First-principles data

Calculations on a surface O atom (bonded to 3 Hf, and to Hf of the adsorbate; 1.3 Å below the adsorbate-free surface's top heavy atom) beside the adsorbed product of the step O-Hf(NMe2)3* → O-Hf(NMe2)(NMeCH2)* + HNMe2 (earlier: Hf(NMe2)4 binds at O-H and loses NMe2 as HNMe2) on hydroxylated (-111) face of monoclinic-phase HfO2 bearing 2.3 terminal and 2.3 bridging OH groups per square nanometer (adsorbed at an areal density of 0.76/nm²) with r²SCAN ΔSCF on r²SCAN+rVV10 geometries (remark: its lab check passed, but had no case like this; the product may have lower forms) yield an O 1s core-electron binding energy (CEBE) from the adsorbate-free substrate's vacuum level on a scale anchored to one measured line of 535.50 eV, an O 1s relative binding energy (substrate line set to zero) of 0.30 eV, an initial-state O 1s chemical shift referenced to the substrate signal of 0.27 eV and a relaxation contribution to the O 1s chemical shift with respect to the substrate peak of 0.03 eV.
With PBEsol ΔSCF on r²SCAN+rVV10 geometries, we obtain for a surface O atom (bonded to Si; accepting an H bond from N, accepting 2 H bonds from O; 0.1 Å below the adsorbate-free surface's top heavy atom) beside reacted HNEtMe (turned into C3H10N (with H from the slab, with no bond to the surface)) on α-cristobalite SiO2(101) surface with 4.9 single silanol groups per nm² (adsorbed at an areal density of 0.61/nm²) (remark: its lab check passed, but had no case like this; other products may be lower) an O 1s core-electron binding energy (CEBE) from the adsorbate-free substrate's vacuum level on a scale anchored to one measured line of 535.93 eV and an O 1s relative binding energy (substrate line set to zero) of -2.01 eV.
Calculations on a surface O atom (bonded to H and 2 Al, and to Mg of the adsorbate; donating an H bond to O; 1.3 Å below the adsorbate-free surface's top heavy atom) beside intact adsorbed MgCp2 on amorphous Al2O3 surface at a coverage of 7.2 OH per nm² (adsorbed at an areal density of 0.90/nm²) with PBEsol ΔSCF on r²SCAN+rVV10 geometries (remark: its lab check passed, but had no case like this; one small patch, and a learned potential made the glass; the surface is metastable, as it has a lower form; partly dissociated, with a bond stretched by over 18%; a bond of the surface opens) yield an O 1s core-electron binding energy (CEBE) from the adsorbate-free substrate's vacuum level on a scale anchored to one measured line of 537.30 eV and an O 1s relative binding energy (substrate line set to zero) of 1.26 eV.